Computed values

Compound, Space group, Case, Theory, Remark, Surface energy [J/m2], measured
YCuS2, "Pnma, orthorhombic", "(100) face, thickness t = 19.9 Å", PBEsol, -, 0.57, -
Hf2TiNi, "P4/mmm, tetragonal", "(110) face, thickness t = 11.0 Å", r2SCAN+rVV10, -, 2.02, -
CaCuSn, "P4/nmm, tetragonal", "(100) face, thickness t = 4.4 Å", r2SCAN, -, 0.84, -
CaLaIrCu, "Amm2, orthorhombic", "(010) face, thickness t = 10.1 Å", HSE06, doubtful: it includes the strain energy of another functional's geometry, 1.10, -
FeAsO4, Pmn21, "(100) surface, 5.8 Å film", PBEsol, not the ground state, 0.56, -
ScIrCoGa, "F-43m, cubic", "(110) face, thickness t = 12.9 Å", BEEF-vdW, doubtful: it includes the strain energy of another functional's geometry, 1.72, -
Nb2VMo, "F-43m, cubic", "(110) face, thickness t = 6.7 Å", HSEsol, doubtful: it includes the strain energy of another functional's geometry, 2.81, -
InGa2As2Sb, Cm, "(010) surface, 10.5 Å film", WC, doubtful: it includes the strain energy of another functional's geometry, 0.60, -
SnGeO4, I41md, "(100) surface, 9.8 Å film", r2SCAN+D3(BJ), doubtful: the cell isn't fully relaxed, 1.39, -
Pb3TeO4I2, "Amm2, orthorhombic", "(010) face, thickness t = 8.6 Å", HISS+SOC, doubtful: it includes the strain energy of another functional's geometry, 0.41, -
RbRuF6, R-3m, "(11-20) surface, 3.9 Å film", r2SCAN, -, 0.12, -
La3Mn2N5, "Immm, orthorhombic", "(100) face, thickness t = 5.4 Å", PET-OMat-S (machine-learned potential), not the ground state; doubtful: the cell's symmetry or starting geometry may have kept it from a lower structure, 1.52, -
Bi2SbTe, R-3m, "(11-20) surface, 9.2 Å film", PBEsol, -, 0.36, -
SrCaGa2, "Amm2, orthorhombic", "(010) face, thickness t = 4.1 Å", HSE06, doubtful: it includes the strain energy of another functional's geometry, 0.59, -
WMo2O6, "P42/mnm, tetragonal", "(100) face, thickness t = 7.4 Å", PBEsol, -, 1.58, -
zinc selenide, "R3m, rhombohedral", "(11-20) face, thickness t = 4.0 Å", LDA, doubtful: it includes the strain energy of another functional's geometry, 0.41, "ZnSe (F-43m): surface energy = 0.6 J/m² ((110) face, fracture energy, fracture experiments)"
IrAl3, "Cmcm, orthorhombic", "(001) face, thickness t = 8.4 Å", r2SCAN, -, 1.94, -
LaAuO3, "P21/m, monoclinic", "(100) face, thickness t = 11.4 Å", SevenNet-l3i5 (machine-learned potential), -, 0.47, -
Fe3Si, P63/mmc, "(0001) surface, 8.1 Å film", HSE06, doubtful: it includes the strain energy of another functional's geometry, 1.57, -
AuCuF6, R-3, "(11-20) surface, 10.6 Å film", r2SCAN, -, 0.51, -
YbPdBi, F-43m, "(110) surface, 7.0 Å film", HSE06, doubtful: it includes the strain energy of another functional's geometry, 0.77, -
YPd2Ga, "Pnma, orthorhombic", "(100) face, thickness t = 3.6 Å", r2SCAN, -, 1.40, -
YZrCu2Ga2, "P-6m2, hexagonal", "(11-20) face, thickness t = 6.4 Å", PET-OMat-S (machine-learned potential), -, 1.50, -
W2Mo2Co, "Cm, monoclinic", "(010) face, thickness t = 9.4 Å", EAM (force field), -, 2.66, -
Zr4C2TeSe, "P-6m2, hexagonal", "(11-20) face, thickness t = 5.2 Å", LDA, doubtful: it includes the strain energy of another functional's geometry, 2.11, -
La4GaSb, "C2/c, monoclinic", "(100) face, thickness t = 4.1 Å", r2SCAN+SOC, -, 0.99, -
WSb2S, C2/m, "(010) surface, 7.9 Å film", MACE-MPA-0 (machine-learned potential), -, 0.51, -
TaMn5Al4, P4/mmm, "(101) surface, 11.7 Å film", r2SCAN, -, 1.96, -
TiRuCoGe, "F-43m, cubic", "(110) face, thickness t = 8.4 Å", PBEsol, -, 1.87, -
TiNb5, "Cmmm, orthorhombic", "(100) face, thickness t = 6.9 Å", HSE06, doubtful: it includes the strain energy of another functional's geometry, 2.20, -
BaAuIn3, "I4mm, tetragonal", "(100) face, thickness t = 7.1 Å", r2SCAN, -, 0.69, -
TiNiAl2, "Cmcm, orthorhombic", "(001) face, thickness t = 12.5 Å", r2SCAN+rVV10, -, 2.52, -